With PBE0-D3(BJ) on r²SCAN+rVV10 geometries, we obtain for the reaction Si-F + H2O → Si-OH + HF of one molecule with one Si-F bond in amorphous silicon oxyfluoride (SiOF) whose F atomic fraction is 7% (represented by Si36F8O68) (for one representative 1.58 Å bond, attacked Si with Si–F 1.58 Å and Si–O 1.60, 1.60 and 1.63 Å, leaving F bonded to 1 Si) (remark: barely checked against measurements; the glass is a bond-switching model; probably about 0.2 eV too low, to judge by coupled cluster on molecules) an ETS (vs. free gas + empty glass) of 1.04 eV and a barrier height from the molecule's lowest-energy configuration adjacent to the bond of 1.46 eV.
Calculations on an O atom (bonded to 1 Si at 1.60 Å and 1 Al at 1.76 Å with an angle of 143°; 1.4 Å into the amorphous SiO2 from the interface) in a stack of amorphous Al2O3 on amorphous SiO2 with r²SCAN ΔSCF on HSE06 geometries (remark: atoms' shifts narrowly missed their lab check; one small model of the interface; includes this model's interface dipole) yield a core-level shift (CLS) of O 1s from its mean binding energy at interior sites of the amorphous Al2O3 of -0.59 eV.